Calculated properties

The band of the C-H stretch of CH bonded to two C and Ru (5 modes per cell) at the reacting site before the step O-H* + O-Ru(C5H5)* → (O)2Ru* + CpH (earlier: RuCp2 binds at O-H and loses Cp as CpH) on amorphous SiO2 surface model (OH coverage = 4.1 nm⁻²) (supercell cross-section 1.5 nm²) was studied in DFT (PBEsol) (remark: one small patch, and a learned potential made the glass), where its average interatomic distance in the bonds that stretch equals 1.092 Å.